Simulation summary

| Crystal | Symmetry | System | Method | Remark | Result |
|---|---|---|---|---|---|
| trigonal Lu<sub>2</sub>ZrN<sub>3</sub> | P-3m1 | - | PBEsol | - | elastic constant C<sub>33</sub> 416.5 GPa; elastic constant C<sub>44</sub> 174.6 GPa; direction-averaged ω<sub>p</sub> 4.872 eV; Drude plasma frequency for light polarized in the basal plane 5.373 eV; Drude plasma energy ħω_p along the c axis 3.671 eV; directionally averaged resistivity–mean free path product 17.24 10⁻¹⁶ Ω m² |
| BaLaCoSe4 | I4mm | - | PBEsol | - | E<sub>form</sub> -1.35 eV per atom |
| TaNiSi4 | R-3m | - | WC | doubtful: it includes the strain energy of another functional's geometry | E<sub>form</sub> -0.26 eV per atom |
| tetragonal AgCuAl<sub>6</sub> | P4/mmm | - | WC | - | theoretical electronic band gap 0.00 eV |
| rhombohedral ordered In<sub>0.25</sub>Ga<sub>0.75</sub>N | R3m | - | LDA | - | E<sub>form</sub> -0.59 eV per atom |
| Mg2CdZnSe4 | Cm | +1.6% biaxial strain in the (001) plane | MACE-MPA-0 (machine-learned potential) | - | energy relative to the unstrained structure 2.795 meV atom⁻¹; mean in-plane stress σ<sub>∥</sub> (positive = tensile) 1.020 GPa |
| tetragonal Nb<sub>4</sub>N<sub>5</sub> | I4/m | under uniaxial strain of +1.5% in the [100] direction, other dimensions fixed | MACE-MPA-0 (machine-learned potential) | - | energy relative to the unstrained structure 2.553 meV atom⁻¹; tension-positive uniaxial stress 4.644 GPa |
| orthorhombic Ba<sub>2</sub>GaSi | Amm2 | - | r2SCAN | doubtful | intrinsic resistivity at 300 K 239.0 μΩ cm |